Computed values

Crystal & Case & Theory & Remark & Energy of the heaped or upright form less the flat-lying form [eV] \\
\hline
a 6-atom Ir cluster on Ag(111) & unreacted with the surface & RPBE & the same calculation in r2SCAN+rVV10 missed its lab check & 0.32 \\